Within GGA-PBEsol, a neutral vanadium-on-iron antisite (site 1 of 3) in intermetallic V2Fe3Pt3 in #47 (32-atom simulation cell) (remark: doubtful) is found to have an electronic density of states near the Fermi level (within about 0.4 eV) of 0.871 states/eV per atom, a degree of spin polarisation around EF of -35.06 %, a net spin magnetisation per cell of 12.62 μB and a largest single-site spin moment (m_max) of 2.457 μB.